Computed values

## orthorhombic In4IrLa2Rh in Amm2
r2SCAN results
volume-normalised absorption cross-section of a small spherical particle in water over 400–700 nm: 13 μm²/μm³
volume-normalised absorption cross-section of a small spherical particle in water over 700–1350 nm: 6.1 μm²/μm³

## orthorhombic CaLa2Sn5 in Cmcm
r2SCAN results
volume-normalised absorption cross-section of a small spherical particle in water over 400–700 nm: 14 μm²/μm³
volume-normalised absorption cross-section of a small spherical particle in water over 700–1350 nm: 4.0 μm²/μm³